{"formula": "Y8Si5As", "sg": "I-4", "case": "neutral Y monovacancy (V_Y) (site 1 of 2), 28 atoms/cell", "xc": "r²SCAN", "average outward movement of the atoms coordinating the defect site [Å]": -0.023, "max. displacement of host atoms [Å]": 0.371}